First-principles data

| compound | symmetry | theory | calculated band gap [eV] |
|---|---|---|---|
| Co2NiAl9 | Immm, orthorhombic | r²SCAN | 0.00 |
| C12H12Cl4N2O2U | P-1, triclinic | HSE06 | 3.12 |
| TiAg2 | P6/mmm, hexagonal | r²SCAN | 0.00 |
| Ce4Si2O7Se3 | I4_1/amd, tetragonal | HSE06 | 3.17 |
| Rb3Os2Br9 | P6_3/mmc, hexagonal | HSE06 | 1.57 |
| Tl2NpTe3 | C2/m, monoclinic | r²SCAN+rVV10 | 0.43 |
| RbTl2In3F12 | R-3m, rhombohedral | HSE06 | 5.19 |
| ScU3O10 | P-1, triclinic | HSE06 | 2.70 |
| K4US5 | I4, tetragonal | HSE06 | 2.19 |
| BiVO4 | Pnna | HSE06 | 3.33 |
| Li4TlSbO6 | C2, monoclinic | HSE06 | 3.65 |
| C12H6Li2O4 | P2_1/c, monoclinic | HSE06 | 3.26 |
| BaRhZn2In | P4/mmm, tetragonal | r²SCAN | 0.00 |
| CsHg2VBr8 | P-1 | HSE06 | 2.55 |
| Y5AgIn4 | P4/mmm, tetragonal | r²SCAN | 0.00 |
| La7MnCl12 | R-3 | HSE06 | 0.52 |